Simulation summary

| crystal | case | method | remark | result |
|---|---|---|---|---|
| MoBr2 on Mo/N-terminated β-Mo2N(001) | - | optB88-vdW//rev-vdW-DF2 | the same calculation in rev-vdW-DF2 missed its lab check | formation energy (against Mo(s), HBr(g) and H2(g)) -3.06 eV |
| PF2 adsorbed on Ni/Si-terminated NiSi(111) | - | optB88-vdW//rev-vdW-DF2 | the same calculation in rev-vdW-DF2 missed its lab check | formation energy (against HF(g), PH3(g) and H2(g)) -1.64 eV |
| SiF adsorbed on Rh(211) | - | RPBE//rev-vdW-DF2 | the same calculation in rev-vdW-DF2 missed its lab check | formation energy (against HF(g), SiH4(g) and H2(g)) -3.28 eV |
| an O vacancy holding one H in amorphous In-Ga-Zn oxide (In:Ga:Zn = 3:1:1) | mean over 4 sites with 3 In around the site, Fermi level at the conduction band minimum, against ½O2 and ½H2 | HSE06 | a learned potential made the glass; not checked against measurements; some of its traps are shallow in r2SCAN, and may ionise in a larger cell | formation energy (charge -1) 4.60 eV |
| acac adsorbed on Cu(111) | acac: acetylacetonate | r2SCAN+rVV10//rev-vdW-DF2 | the same calculation in rev-vdW-DF2 missed its lab check | formation energy (against CH4(g), H2O(g) and H2(g)) 5.29 eV |
| interstitial oxygen in low-density amorphous InGaZnO4 (5.53 g/cm³) | site geometry at q = 0: peroxide, O(1)–Zn 1.96 Å, O(1)–In 2.13 Å, O(2)–In 2.18, 2.24, 2.33 Å, E_F = E_C, ½O2 reference | r2SCAN | a learned potential made the glass; not checked against measurements, and a related check on crystals missed; one site in one model; includes a lasting rearrangement of the glass | formation energy (charge -2) -0.87 eV |
| CHCHCCH2O* on Ru(10-15) | - | RPBE//rev-vdW-DF2 | the same calculation in rev-vdW-DF2 missed its lab check | formation energy (against CH4(g), H2O(g) and H2(g)) 5.03 eV |
| N(CH3)2(ads) on CoSi(100) with Co/Si termination | - | rev-vdW-DF2 | this method missed its lab check | formation energy (against CH4(g), NH3(g) and H2(g)) 0.76 eV |